First-principles data

| Crystal | Symmetry | System | Theory | Result |
|---|---|---|---|---|
| Ni₂PdSi₄ | #12 | spin-orbit: if heavy | r²SCAN | r2SCAN logarithmically averaged phonon energy ħω_log, with the spin-orbit coupling correction if any 22.1 meV; product λ⟨ω²⟩ of EPC constant and mean square phonon frequency in r2SCAN, with any SOC correction 239 meV² |
| TbPdCu₄ | #187 | spin-orbit: if heavy | r²SCAN | r2SCAN logarithmically averaged phonon energy ħω_log, with the spin-orbit coupling correction if any 12.2 meV; electron–phonon coupling constant times mean square phonon energy 70.4 meV² |